monoclinic Pb5Se2I6 in No. 12 / rev-vdW-DF2 / V/N: 37.2 Å³ per atom
orthorhombic ordered Ge0.5Si0.5O2 in No. 65 / LDA / V/N: 8.5 Å³ per atom
POCl3 in Pmn21, at 1.5 GPa / rev-vdW-DF2 / V/N: 24.1 Å³ per atom
filled β-cristobalite-type CsTaN2 / LDA / arithmetic mean of the Voigt and Reuss shear moduli: 31.85 GPa / aggregate Young's modulus Y (VRH): 87.46 GPa / elastic tensor component C11: 141.7 GPa / elastic tensor component C12: 101.3 GPa / elastic tensor component C44: 43.23 GPa
tetragonal silica (SiO2) in No. 141, started as anatase / PBEsol / energy relative to the I41/amd phase: 114.5 meV per atom
V5MnSi2 in P-4m2, +0.75% uniaxial strain along [001] / r²SCAN / DOS near EF (about ±0.2 eV): 0.605 states/eV per atom / strain energy: 0.866 meV per atom / uniaxial tensile stress (negative in compression): 3.119 GPa
CaBPO5 in P3221 / r²SCAN / threshold energy for strong absorption (10 per micrometer): 7.929 eV / power reflection coefficient at 589 nm: 6.447 % / n(589 nm): 1.681 / absorption index k at 589 nm: 0.000 / n(193 nm): 1.877 / absorption index k at 193 nm: 0.000
tetragonal Ca2MgNi4Al3 in No. 115, +1.6% uniaxial strain along [001] / r²SCAN / V/N: 17.3 Å³ per atom
NiGe2 in Fm-3m / LDA / lowest ω_opt(Γ) (< 0 if imaginary): 177.6 cm^-1
rhombohedral Nb2CuAl3 in No. 166 / HSE06 (remark: without LO-TO splitting) / highest Γ-point phonon frequency: 541 cm^-1
monoclinic InNF in No. 12 / optB86b-vdW / V/N: 20.7 Å³ per atom
SrMg2Te3 in P-3m1 / PBEsol / formation enthalpy: -1.10 eV atom⁻¹